First-principles data

Pr2HfN2S2 (I4/mmm) by DFT-HSE06 (remark: doubtful) => computed band gap 1.49 eV
Cu3 Hf2 Ni3 (#155), on the lattice of Ti2Ni3Cu3 by DFT-r2SCAN => N(E) within ~0.2 eV of E_F 0.403 states/eV per atom
Co6 Fe1 W1 (#123) by DFT-PBEsol (remark: not the ground state) => computed band gap 0.00 eV
Ge3 Si6 Sn1 (#160) by HISS => computed band gap 0.83 eV